vdW-DF3-opt1 predicts that LaTa6Sn6 [P6/mmm] has a D(E) averaged from about 0.4 eV below to about 0.4 eV above E_F of 0.395 states/eV per atom.
DFT (r2SCAN) gives AgCuIn4 [P4/mmm, #123] a calculated electronic band gap of 0.0 eV.
hybrid DFT (HSE06) gives the (010) BeZnTe2 surface [Cm, #8] (4.1 Å slab) a surface energy γ of 0.2 J/m2.
PET-OMat-S (machine-learned potential) predicts that the (001) ScSe2 surface [C2/m, #12] (15.7 Å slab) has a surface energy γ of 0.3 J/m2.
DFT (r2SCAN) gives the (10-10) SrNi3Ge2 surface [P6_3/mmc, #194] (10.4 Å slab) a workfunction of 4.2 eV.
DFT (PBEsol) gives Sr4In3AuN4 [I4mm] an atomic volume of 20 Å3/atom.
DFT (LDA) predicts that perovskite cesium calcium hydride has a direction-averaged hole mass m_h (harmonic mean) of 0.699 m₀, a G_VRH of 22.57 GPa, an aggregate Young's modulus Y (VRH) of 53.56 GPa, a C11 of 61.90 GPa, a C12 of 11.76 GPa and a C44 of 21.04 GPa.
DFT (PBEsol) predicts that a neutral aluminum antisite on the iridium site (Al_Ir) in Hf2IrAl3 [P6_3/mmc, #194] (36-atom simulation cell, with respect to the elemental phases) has a ΔE_f of 1.5 eV.